Computed values

Task: estimate the r2SCAN+rVV10 result for the reaction O-ZnCl* + H2O → O-Zn(OH)* + HCl (co-reactant's ligand exchange; following O-H* + ZnCl2 → O-ZnCl* + HCl; the grafted Zn is bonded to one O and one OH of the surface) on α-cristobalite SiO2(101) with 4.9 single silanols per nm² (1.63 nm² cell).
Answer: E_HOMO (slab, vs. vacuum, after reaction, any gas product removed) -7.45 eV, vacuum-aligned lowest empty level of the slab after reaction and purge of any gaseous product -1.85 eV and change in outward dipole moment per cell from the pre-reaction to the post-reaction surface (any gaseous product removed) 0.03 e Å

Q: What does r2SCAN+rVV10 give for the reaction O-H* + O-Ta(NMe2)4* → (O)2Ta(NMe2)3* + HNMe2 (later ligand exchange; following O-H* + Ta(NMe2)5 → O-Ta(NMe2)4* + HNMe2; the grafted Ta is bonded to one O of the surface) on Si(100)-(2×1), with one OH and one H on each dimer, and every OH on the same side of the row (1.18 nm² cell) (remark: its k-points omit Γ, so the gap may be too wide)?
A: The vacuum-aligned highest occupied eigenvalue of the initial slab is -4.17 eV and the slab LUMO energy relative to vacuum before the reaction step is -2.62 eV.

Task: estimate the r2SCAN+rVV10 result for the etch step *OH + *OH → *O + H2O(g) (H2O forming from OH and a neighbouring OH; once the site has reacted with 2 HF) on bare monoclinic ZrO2(001) slab (A_cell = 1.07 nm²) (remark: the initial surface may have a lower form; the surface is metastable, as it has a lower form).
Answer: pre-reaction highest occupied energy level of the slab with respect to vacuum -7.41 eV and lowest unoccupied level of the slab relative to the vacuum level before reaction -3.42 eV

Q: What does r2SCAN+rVV10 give for the reaction N-AlMeCl* + NH2 → N-AlMe(NH2)* + Cl (ligand's substitution by a radical; following N-H* + AlMe2Cl → N-AlMeCl* + CH4; the grafted Al is bonded to one N and one NH2 of the surface) on (10-10)-oriented AlN functionalized with a single NH2 at every surface Al site and a single H at every surface N site (A_cell = 0.93 nm²)?
A: The E_HOMO (slab, vs. vacuum, after reaction, any gas product removed) is -5.33 eV, the vacuum-aligned lowest empty level of the slab after reaction and purge of any gaseous product is -1.18 eV and the change in outward dipole moment per cell from the pre-reaction to the post-reaction surface (any gaseous product removed) is 0.22 e Å.

Task: estimate the r2SCAN+rVV10 result for the etch step *Ga + *NH2 + HF(g) → *Ga-F + NH3(g) (HF turning NH2 into NH3; once the site has reacted with 1 HF) on GaN(10-10) with all outermost Ga and N atoms singly capped by F and H respectively (A_cell = 0.99 nm²).
Answer: pre-reaction highest occupied energy level of the slab with respect to vacuum -8.35 eV, lowest unoccupied level of the slab relative to the vacuum level before reaction -5.45 eV, highest occupied eigenvalue of the reacted slab, referenced to the vacuum level, with no gas-phase products present -8.32 eV and vacuum-aligned lowest unoccupied level of the product slab, free of gaseous products -5.46 eV

Task: estimate the r2SCAN+rVV10 result for the reaction CH2CH(CH3)2* → H* + CH2C(CH3)2(g) (β-hydride elimination; the group's β H atom goes to a surface Ge atom that is two bonds from its site) at the two atoms of one dimer (Ge-CH2CH(CH3)2 and Ge-H) on otherwise clean Si(001)-(2×1) surface whose top layer is Ge (A_cell = 2.36 nm²) (remark: its k-points omit Γ, so the gap may be too wide).
Answer: vacuum-aligned highest occupied eigenvalue of the initial slab -5.19 eV and slab LUMO energy relative to vacuum before the reaction step -4.29 eV

Q: What does r2SCAN+rVV10 give for the etch step (*N)2SiF2 + HF(g) + H2O(g) → (*N)SiF3 + *NH + H2O(g) (HF breaking the Si-N back bond, with H2O as the proton's relay; once the site has reacted with 1 HF; the site also has a dative bond to *NH2) on β-Si3N4(0001) with 6.0 F and 6.0 NH per nm² (1.50 nm² cell) (remark: one edge is a state of the slab's back)?
A: The pre-reaction highest occupied energy level of the slab with respect to vacuum is -6.47 eV and the lowest unoccupied level of the slab relative to the vacuum level before reaction is -1.86 eV.